Computed values

formula	space group	case	functional	softest optical mode frequency at q = 0 (negative if unstable) [cm⁻¹]
monoclinic ZnN6	P2_1/c	+0.75% uniaxial strain parallel to [010]	r2SCAN+D3(BJ)	31.98
orthorhombic Ga4AlP4Sb	Imm2	under biaxial strain of -1% in the (001) plane	DFT (PBEsol)	57.09
TaWMoP3	R3	-	HSE06 hybrid DFT	158.2
trigonal InGa7Se6S2	P3m1	-1% uniaxial strain parallel to [11-20]	rVV10	12.54